CuMnP2Se6 (C2) was studied in r2SCAN+rVV10, where its maximum local magnetic moment equals 4.23 μ_B, its magnetization equals 0.21 T, its abs(P(EF)) equals 100 % and its energy of the lowest non-ferromagnetic order relative to the ferromagnetic state equals 14 meV per magnetic atom. Within r2SCAN, ZrNbSn (I4/mmm) is found to have a volume of 21 Å3/atom.